Calculated properties

compound; space group; system; method; result
La2ZrScGa4; No. 123; -; LDA; density of states within about 0.2 eV of the Fermi level 0.735 states/eV per atom
CrB-type niobium monoboride; -; -2% strain applied along the [100] axis; r2SCAN; "density of states within about 0.2 eV of the Fermi level 0.228 states/eV per atom; mean Fermi velocity 6.321 10⁵ m/s; energy relative to the unstrained cell 6.363 meV/atom; uniaxial stress, positive in tension -9.071 GPa"
caesium hexafluoroiridate(IV); No. 225; biaxially strained by +3% in the (111) plane; vdW-DF-C09; theoretical band gap 0.00 eV
IrHgTe4; No. 10; -; SevenNet-0 (machine-learned potential); volume 29.6 Å³ per atom
CaLaMn4As4; No. 123; -; r2SCAN; "density of states within about 0.2 eV of the Fermi level 0.653 states/eV per atom; spin polarisation near the Fermi level -34.71 %; largest spin moment on one atom 3.848 μB"
Pd3SnSSe4; No. 156; -; r2SCAN+rVV10; formation energy -0.31 eV per atom
Ca2MnSe3; No. 63; ISPIN = 1; PBEsol; volume 22.5 Å³ per atom
C10H4Sb2S2; No. 14; -; r2SCAN+SOC; density of states within about 0.4 eV of the Fermi level 0.083 states/eV per atom
ScMnCl5; No. 15; parallel spins; PBEsol; volume 27.3 Å³ per atom
Ag4Fe2Sn2Se7S; Pm; -; HSE12s; "theoretical smallest direct gap 1.230 eV; largest spin moment on one atom 3.617 μB"
CaPdPO6; No. 149; biaxially strained by -1.2% in the (0001) plane; PBEsol; "energy relative to the unstrained cell 3.607 meV/atom; mean in-plane stress, positive in tension -4.238 GPa"
Ga2Al8P4Sb5As; No. 5; biaxially strained by -1% in the (001) plane; PBEsol; "hole mass (harmonic mean over directions) 0.207 m_e; energy relative to the unstrained cell 1.605 meV/atom; mean in-plane stress, positive in tension -1.021 GPa"
MgSnSi2O6; No. 148; R3 configuration, 25% heteroatomic pairs; r2SCAN+rVV10; formation energy -2.73 eV per atom
SbNiF6; R-3; -; HSE06; net magnetic moment 0.13 μB per atom
Sc3CuO; No. 127; -; r2SCAN-L; density of states within about 0.2 eV of the Fermi level 0.744 states/eV per atom
NaSrTiBiO6; No. 216; -; MACE-MPA-0 (machine-learned potential); formation energy -2.20 eV per atom